K$_2$Na$_2$Mg$_3$ZnP$_4$ (space group Fmm2) was studied in HSE06, where its longitudinal speed of sound in a polycrystal equals 4.975 km/s, its transverse speed of sound in a polycrystal equals 2.879 km/s and its elastic Debye temperature equals 335.6 K. K2HgSnSe4 (space group I-42m) (-3% biaxial strain in the (001) plane) was studied in r2SCAN, where its lowest optical phonon at the zone centre (negative if imaginary) equals 37.98 cm⁻¹. La2Sc4In3Ga3 (space group I4/mmm) was studied in PET-OMat-S (machine-learned potential), where its volume equals 23 Å³/atom. RbC (space group P$\bar{6}$2m) (constrained to the CsC lattice) was studied in PBEsol, where its calculated smallest direct gap equals 3.308 eV. pyrochlore lanthanum hafnium oxide (space group Fd$\bar{3}$m) was studied in PBEsol, where its formation energy equals -3.6 eV/atom. TaRh$_2$Ni (space group P4/mmm) was studied in PBEsol, where its calculated band gap equals 0.0 eV. Within PBEsol, BaAu$_2$Ni (space group R$\bar{3}$m) is found to have a density of states within about 0.2 eV of the Fermi level of 0.677 states/eV per atom, a mean Fermi velocity of 4.084 10⁵ m/s, a shear modulus (Hill average) of 26.61 GPa, a Young's modulus (Hill average) of 70.17 GPa, an elastic constant C11 of 131.9 GPa and an elastic constant C12 of 50.82 GPa. BaSrZn (space group F$\bar{4}$3m) was studied in MS-B86bl, where its density of states within about 0.2 eV of the Fermi level equals 1.525 states/eV per atom and its mean Fermi velocity equals 2.725 10⁵ m/s. Within HSE06, Pb$_2$SrS$_3$ (space group P$\bar{3}$m1) is found to have a calculated band gap of 1.8 eV. Within HSE06, MgLaPd$_2$Ge$_2$ (space group P$\bar{3}$m1) is found to have a calculated band gap of 0.0 eV. sodium zinc arsenate (NaZnAsO$_4$) (space group I$\bar{4}$) was studied in r2SCAN, where its lowest optical phonon at the zone centre (negative if imaginary) equals 111.8 cm⁻¹, its mean electronic relative permittivity equals 2.750, its long-wavelength refractive index (mean over directions) equals 1.658 and its birefringence (extraordinary less ordinary index) equals 0.018. TiCoAl (space group I4mm) (uniaxial [001] strain of -1.5%, laterally clamped) was studied in MS1, where its density of states within about 0.2 eV of the Fermi level equals 0.941 states/eV per atom, its mean Fermi velocity equals 2.109 10⁵ m/s, its energy relative to the unstrained cell equals 1.911 meV/atom and its uniaxial stress, positive in tension equals -2.858 GPa.